Simulation summary

Formula, Symmetry, Case, Method, Result
NbCrAlC, "P-6m2, No. 187", -, optB88-vdW, D(E) averaged from about 0.2 eV below to about 0.2 eV above EF 0.696 states/eV per atom
copper indium oxide (CuInO2), "P3m1, No. 156", at a pressure of 4 GPa, PBE, D(E) averaged from about 0.2 eV below to about 0.2 eV above EF 0.429 states/eV per atom; mean Fermi speed 1.944 10⁵ m/s